Within DFT-HSE06, Sc substituting for Ti in tausonite (SrTiO3) is found to have a shortest Sc–O bond length, q = +1 of 1.96 Å, a scandium displacement from the lattice site in the +1 charge state of 0.07 Å, a shortest Sc–O bond length, q = -1 of 2.04 Å and a scandium displacement from the lattice site in the -1 charge state of 0.00 Å.
Within r2SCAN+rVV10, the reaction Y-O-H* + TiCl4 → Y-O-TiCl3* + HCl (next cycle's ligand exchange; following O-H* + YCp3 → O-Y(C5H5)2* + CpH and then O-Y(C5H5)2* + H2O → O-Y(C5H5)(OH)* + CpH and then O-Y(C5H5)(OH)* + H2O → O-Y(OH)2* + CpH; the grafted Y is bonded to three O and one OH of the surface) on α-cristobalite SiO2(101) surface with 4.9 single silanol groups/nm² (1.63 nm² cell) (remark: a surface group had already gained or lost an atom, unlike in the equation; the starting fragment isn't quite the equation's) is found to have a product bond length r(Ti–O) for the newly formed bond of 1.66 Å.
Within r2SCAN on r2SCAN+rVV10 geometries, intact adsorbed HF on hydroxylated m-HfO2(001) slab with 7.6 bridge-bonded OH per nm² of surface (coverage 0.95 per nm²) (remark: at best metastable, as a reacted form is lower) is found to have an E_vac(with adsorbate) − E_vac(without adsorbate) of -0.05 eV.
the product adduct in the gas-phase ligand-exchange reaction of GeCl4 with In(CH3)3 to give GeCl3CH3 and In(CH3)2Cl (singlet) was studied in ωB97X-D3(BJ), where its entropy relative to the separated reactants at 298 K and 1 bar equals -149.2 J/(mol K), its Cl–In distance for the extra bond between the two reactants equals 2.86 Å, its Mayer bond index of the additional Cl–In bond joining the two reactants equals 0.21 and its sum of Hirshfeld charges on the atoms of the first reactant equals -0.20 e.
N solute at the Σ = 27 (115)[1-10] symmetrical tilt boundary in face-centred cubic Cu (interstitial, 1.0 solute atoms per nm²) was studied in LAK + Landauer transport (remark: the same calculation in r2SCAN missed its lab check on pure metals' clean boundaries; may depend on the cell's size; may not be converged; the boundary changed form in its last relaxation), where its excess specific resistance relative to the clean boundary equals 0.162 fΩ m², its area-specific resistance equals 0.287 fΩ m², its electron reflection coefficient R (mean) equals 24.4 % and its G/A (Landauer) equals 0.8513 ×10¹⁵ S/m².
Sb substituting for Zn in ZnTe (F-43m, no. 216) (net spin 0 μB at charge +1 and 1 μB at charge 0) was studied in HISS (remark: such values missed their lab check), where its lattice relaxation energy in charge state +1, starting from the relaxed structure of charge state 0 equals 0.73 eV and its lattice relaxation energy in charge state 0, starting from the relaxed structure of charge state +1 equals 0.79 eV.
A self-supporting film (orientation (001), thickness 2.86 nm) of Ru2Al3 (I4/mmm, no. 139) (20 atomic layers, both faces Al-terminated and cut 1.26 Å above the next Ru layer, 300 K, current along [010]) was studied in PBEsol + non-self-consistent spin-orbit coupling on rescaled r2SCAN geometries (remark: not checked against measurements), where its ballistic conductance divided by width (Gb/W) equals 18.0 G₀/nm, its Sharvin conductance per unit area equals 0.489 ×10¹⁵ S/m², its ballistic conductance per unit area relative to bulk equals 0.995 and its CRTA conductivity divided by the bulk value at identical τ equals 1.03.
the gas-phase dissociative electron attachment e⁻ + Pt(OH)(hfac) → Pt(hfac) + OH⁻ (hfac: hexafluoroacetylacetonato) was studied in B2GP-PLYP-D3(BJ)//ωB97X-D3(BJ) (remark: not checked against measurements), where its 0 K thermochemical limit for the reaction equals 1.71 eV.
Within DD-PBE0 on HSE06 geometries, a Mg–Cu defect pair (Mg(Al)–Cu(i)) in α-Al2O3 (R-3c, no. 167) (charge +1, spin 1/2, about C1 symmetry, nucleus: Mg with 6 O at 1.91 to 2.08 Å and 1 Cu at 2.20 Å, part of the defect, 2.2 Å from the atom with the most spin) is found to have a ²⁵Mg quadrupolar coupling constant CQ of 0.13 MHz and a spin density integrated over the atom's Voronoi cell of -0.004 electrons.
an O vacancy with 2 N in place of 2 O beside it near the interface of orthorhombic Hf0.5Zr0.5O2(100) on amorphous SiO2 (0.3 Å into the orthorhombic Hf0.5Zr0.5O2 from interface 1) was studied in HISS (remark: one site in one model; a metastable level in HSE06; includes a wider rearrangement of the stack; the same calculation in HSE06 missed its lab check), where its E(+3/+2) − Ev, orthorhombic Hf0.5Zr0.5O2 equals 2.50 eV.
Within ωB97M-V without VV10//ωB97X-D3(BJ), gaseous Nb(O)Et3 (name: triethyloxoniobium) (remark: not checked against measurements) is found to have a static electronic polarizability (αxx + αyy + αzz)/3 of 18.4 Å3.
gaseous Si(OMe)3(dmp)⁺ (doublet, cation of: (3-dimethylaminopropyl)trimethoxysilane) was studied in ωB97X-D3(BJ), where its ZPE equals 8.126 eV.
oxygen-vacancy–fluorine complex near the interface of an amorphous La2O3 film on amorphous SiO2 (1.8 Å into the amorphous La2O3 from interface 1) was studied in DFT-r2SCAN (remark: one site in one model; a metastable level in HSE06; the glass itself may hold the carrier; includes a wider rearrangement of the stack; the same calculation in HSE06 missed its lab check), where its +2/+1 trap level above the valence band edge of amorphous La2O3 equals 0.31 eV and its +1/0 trap level above the valence band edge of amorphous La2O3 equals 3.55 eV.
Ce substituting for B in BN (F-43m, no. 216) was studied in DFT-HSE06 (remark: not converged with the cell's size; not checked against measurements), where its spectral width of the emission at T = 300 K (h⁺ capture, initial q = 0) equals 0.58 eV.
A Ga atom (bonded to 4 O at 1.78 to 1.89 Å) in amorphous ternary oxide containing gallium and zinc in a mole ratio of 5 to 1 (defect-free, quenched sample 6) was studied in r2SCAN with semicore states (remark: such values missed their lab check; a learned potential made the glass), where its ⁷¹Ga quadrupolar coupling constant C_Q equals -19.1 MHz.
Within harmonic transition-state theory on optB88-vdW//rev-vdW-DF2, the reaction Cu(hfac)(vtms)* → Cu(CF3C(O)CC(CF3)O)(vtms)* + H* on Al/Cu-terminated θ-CuAl2(101) (hfac: hexafluoroacetylacetonate, vtms: vinyltrimethylsilane, SiC5H12) (remark: the same calculation in rev-vdW-DF2 missed its lab check on barriers; a much lower path may exist) is found to have a log10 of the forward rate constant in s⁻¹ at 200 °C of -4.7, a log10 of the forward rate constant in s⁻¹ at 300 °C of -1.5, a log10 of the forward rate constant in s⁻¹ at 400 °C of 0.7 and a log10 of the fraction of gas-phase collisions with the surface that lead to reaction at 300 °C of 0.0.